Calculated properties

formula; space group; case; functional; result
TiMoSe₂Te₂; P3m1, trigonal; same cell size and shape as WMoSe₂Te₂; PBE+D3(BJ); mean density of states in a window of roughly ±0.2 eV centred on EF 0.423 states/eV per atom
PtCu₆; R3̄m, rhombohedral; -3% (0001) biaxial strain, out-of-plane dimension fixed; WC; mean density of states in a window of roughly ±0.2 eV centred on EF 0.317 states/eV per atom
Cu₅AuSn₂; Amm2, orthorhombic; -; GGA-PBEsol; mean density of states in a window of roughly ±0.2 eV centred on EF 0.259 states/eV per atom
ReCl₆; R3̄, rhombohedral; pressurized to 6 GPa; r2SCAN meta-GGA; "mean density of states in a window of roughly ±0.2 eV centred on EF 0.392 states/eV per atom; spin polarisation in the vicinity of the Fermi level 98.67 %; maximum site-projected spin moment 0.941 μB"